First-principles data

We ran PBE+D3(BJ) on Ti substituting for Hf (site 2 of 2) in Hf2ZrSe3Te3 [P3m1] (1 in 8) and found that its lattice constant a is 3.780 Å, its lattice constant c is 19.08 Å, its mean distance from the doped site to its 6 nearest neighbours is 2.697 Å and its change in volume per atom is -1.176 %.